| crystal | case | method | remark | Fermi-referenced Cu 2p3/2 XPS binding energy calibrated to a single measured peak [eV] | Cu 2p3/2 BE shift from the substrate signal [eV] | initial-state contribution to the Cu 2p3/2 core-level shift relative to the substrate peak [eV] | Cu 2p3/2 core-level shift from the substrate line (final-state part only) [eV] |
|---|---|---|---|---|---|---|---|
| bare Cu(111) surface | surface Cu atom (bonded to 9 Cu, and to Mo of the adsorbate; level with the adsorbate-free surface's top heavy atom; one of 2 alike) beside the adsorbed product of the step Mo(CO)6 → Mo(CO)5* + CO*, θ = 1.14 nm⁻² | r²SCAN ΔSCF on r²SCAN+rVV10 geometries | its lab check passed, but had no case like this; the product may have lower forms | 932.73 | -0.07 | -0.10 | 0.03 |